DFT results

Compound; Case; Method; Remark; Initial-state part of the C 1s shift (relative to C bonded to 3 H and C in gaseous SiH2(NHtBu)2, after adding the adsorbate-free surface's work function) [eV]
clean TiN(100); "C atom (in C4H12NSi; bonded to 3 H and C; one of 3 alike) of the adsorbed product of the step SiH2(NHtBu)2 → SiH2(NHtBu)* + NHtBu*, coverage 0.86 per nm²"; r2SCAN ΔSCF on r2SCAN+rVV10 geometries; "not checked against measurements; the program warned about the relaxation's electronic state; the product may have lower forms"; 0.57